DFT results

Within optB86b-vdW on r2SCAN geometries, a Zn-for-Ta substitution ($\mathrm{Zn_{Ta}}$) in TaB$_{2}$ in P6/mmm, no. 191 (remark: not checked against measurements) is found to have a defect formation energy of dissolved Zn, chemical potentials fixed by bulk Zn and bulk Ta of 2.71 eV. A Ga-for-Ti substitution ($\mathrm{Ga_{Ti}}$) in TiSi$_{2}$ in Cmcm, no. 63 (rich limits from the elemental reference phases or the onset of spontaneous vacancy formation, neglecting secondary compound phases) was studied in PBEsol on r2SCAN geometries (remark: not checked against measurements), where its heat of solution of bulk gallium at the Ti-rich limit equals 4.56 eV and its heat of solution of bulk gallium at the Si-rich limit equals 2.54 eV. Within DD-PBE0 on r2SCAN geometries, an additional molybdenum atom in the amorphous GeS$_{2}$ matrix (q = +4 e, Fermi level in mid-gap, arithmetic mean over the global-minimum sites of the cells) (remark: not checked against measurements; a learned potential made the glass; the guest binds to a flaw of the glass in some cells) is found to have a solution energy relative to a free Mo atom of -0.90 eV. Within PBEsol on rescaled r2SCAN geometries, H at an interstitial site ($\mathrm{H_{i}}$) in HfB$_{2}$ in P6/mmm, no. 191 (ground-state configuration, H adjacent to 1 B, H$_{2}$ gas as the H reservoir) (remark: not checked against measurements) is found to have an E$_{sol}$ (no ZPE) of 1.48 eV and a ZPE-corrected solution energy (ZPE from r2SCAN) of 1.62 eV. A vanadium-for-Nb substitution in NbSi$_{2}$ in P6$_{2}$22, no. 180 was studied in RPBE on r2SCAN geometries (remark: not checked against measurements), where its defect formation energy of dissolved V, chemical potentials fixed by bulk V and bulk Nb equals 0.46 eV. Within optB86b-vdW on r2SCAN geometries, a Li-for-Zr substitution ($\mathrm{Li_{Zr}}$) in ZrSi$_{2}$ in Cmcm, no. 63 (rich limits from the elemental reference phases or the onset of spontaneous vacancy formation, neglecting secondary compound phases) (remark: not checked against measurements) is found to have a heat of solution of bulk lithium at the Zr-rich limit of 2.36 eV and a heat of solution of bulk lithium at the Si-rich limit of 0.35 eV. Within RPBE on r2SCAN geometries, Mn on V's site in VN in P-6m2 (rich limits set by the pure elements or spontaneous vacancies, ignoring other compounds) (remark: not checked against measurements) is found to have a heat of solution of bulk manganese at the V-rich limit of 1.97 eV and a heat of solution of bulk manganese at the N-rich limit of 0.02 eV. A Zn-for-C substitution ($\mathrm{Zn_{C}}$) in Ta$_{2}$C in P$\bar{3}$m1, no. 164 (rich limits from the elemental reference phases or the onset of spontaneous vacancy formation, neglecting secondary compound phases) was studied in PBEsol on r2SCAN geometries (remark: not checked against measurements), where its heat of solution of bulk zinc at the Ta-rich limit equals 4.07 eV and its heat of solution of bulk zinc at the C-rich limit equals 6.07 eV. Be on Zr's site in ZrB2 in P6/mmm was studied in PBEsol on r2SCAN geometries (remark: not checked against measurements; may not be converged with the cell's size), where its defect formation energy of dissolved Be, chemical potentials fixed by bulk Be and bulk Zr equals 4.60 eV. One triplet O2 molecule in a-Zr$_{2}$Al$_{2}$O$_{7}$ (deepest energy well in a single cell, centered 1.73 Å from the closest atom of the undisturbed matrix, with a closest O–O contact of 2.46 Å) was studied in PBE0-D3(BJ) on r2SCAN+rVV10 geometries (remark: not checked against measurements; a learned potential made the glass; bonds of the glass change; the search can miss sites where the gas takes an electron or reacts), where its E(host + dissolved gas) − E(host) − E(free gas) equals 0.98 eV. Within PBEsol on r2SCAN geometries, Zn at an interstitial site ($\mathrm{Zn_{i}}$) in RuSi in Pm$\bar{3}$m, no. 221 (remark: not checked against measurements; it pushes an atom of Si off its site) is found to have a solution energy of Zn relative to bulk Zn of 6.67 eV. Within PBEsol on r2SCAN geometries, an extra Nb atom in amorphous Ni50Ta50 (relaxed from the largest voids, mean over sites) (remark: not checked against measurements; a learned potential made the glass) is found to have a solution energy relative to bulk Nb of 0.55 eV.